compound, case, method, remark, molecular adsorption energy (negative if bound) [eV]
amorphous SiO2 surface with an OH density of 4.1 nm⁻², "bis(ethylcyclopentadienyl)ruthenium adsorbed on a full inhibitor layer of (dimethylamino)dimethyl(octyl)silane (bound by SiMe2(nOct)(NMe2) + H* → SiC10H23* + C2H7N; 2.8 per nm²), less one molecule per cell,, surface cell area 1.45 nm²", HSE06-D3(BJ)//r2SCAN+rVV10, not checked against measurements; a better pose may have been missed; one patch of a glass that a learned potential made; the reference layer relaxed to a lower form; the slab has a lower form, -0.89
amorphous HfO2 with 6.7 OH per nm², "trichloro(cyclopentadienyl)hafnium adsorbed on a full inhibitor layer of butanethiol (bound by BuSH + OH* → C4H9S* + H2O; 3.3 per nm²), 1.19 nm² cell", optB88-vdW//r2SCAN+rVV10, not checked against measurements; includes a rearrangement of the surface; one patch of a glass that a learned potential made, -1.45
bare TiN(100), "tris(acetylacetonato)rhodium adsorbed, 1.78 nm² cell", rev-vdW-DF2//r2SCAN+rVV10, not checked against measurements; crowded by its periodic images; the adsorbed molecule has a nearly broken bond, -3.64
"Ru(0001), with a quarter layer of O in hcp hollows (2×2)", "tricarbonyl(trimethylenemethane)ruthenium adsorbed on a full inhibitor layer of (dimethylamino)trimethylsilane (bound by SiMe3(NMe2) → SiC3H9* + C2H6N*; 1.1 per nm²), less one molecule per cell,, 1.76 nm² cell", optB88-vdW//r2SCAN+rVV10, not checked against measurements, -2.37
bare (110) face of tungsten, "MoCl5 adsorbed on a full inhibitor layer of (3-aminopropyl)triethoxysilane (bound by APTES → SiC7H18NO2* + C2H5O*; 1.3 per nm²), less one molecule per cell,, surface cell area 1.48 nm²", optB88-vdW//r2SCAN+rVV10, not checked against measurements; its electronic state is in doubt, -6.51
bare (111) face of copper, "H2 adsorbed on a full inhibitor layer of thiophene (bound by thiophene → C4H3S* + ½ H2; 4.7 per nm²), surface cell area 1.48 nm²", RPBE//r2SCAN+rVV10, r2SCAN+rVV10 missed its lab check on layers' densities and losses, 0.01